[r2SCAN] Al₅PdLa (P4/mmm): mean density of states in a window of roughly ±0.2 eV centred on E_F = 0.372 states/eV per atom, G_VRH = 58.45 GPa, Young's modulus (Voigt–Reuss–Hill average) = 142.5 GPa, C11 = 181.0 GPa, C12 = 28.54 GPa, C13 = 38.75 GPa
[r2SCAN] Cu₂MoB₄ (Immm), +2.25% [010] uniaxial strain: mean density of states in a window of roughly ±0.2 eV centred on E_F = 0.538 states/eV per atom, energy relative to the unstrained structure = 3.188 meV atom⁻¹, applied uniaxial stress (σ > 0 for tension) = 5.463 GPa
[AM05] Li₅NiTi₂ (I4/mmm), cell parameters taken from Ti₂NiZn₅: mean density of states in a window of roughly ±0.2 eV centred on E_F = 0.973 states/eV per atom
[r2SCAN] Ni₅Sc (P6/mmm): mean density of states in a window of roughly ±0.2 eV centred on E_F = 0.724 states/eV per atom, spin polarisation of the electronic states near the Fermi level = -51.10 %, highest spin magnetic moment among all atomic sites = 0.471 μB